Calculated properties

HSE06 run on Sc2GeSe4 in Fd-3m, interstitial Sc finished: (3+/2+) level relative to the valence band maximum = 0.33 eV, (3+/2+) level's depth below the conduction band minimum = 0.92 eV
HSE06 run on Zn2SrAs2 in P-3m1, Zn-on-As antisite defect (Zn_As) finished: (-/2-) level relative to the valence band maximum = 1.01 eV, (-/2-) level's depth below the conduction band minimum = 0.14 eV
r2SCAN+rVV10 with HSE06 band edges run on Hg2GeO4 in Fddd, La on Hg's site (remark: further charges may be stable) finished: (+/0) level relative to the valence band maximum = 2.24 eV
HSE06 run on TaTlS3 in Pnma, S-on-Tl antisite defect (S_Tl) (remark: further charges may be stable) finished: (3+/+) level relative to the valence band maximum = 0.47 eV, (3+/+) level's depth below the conduction band minimum = 0.62 eV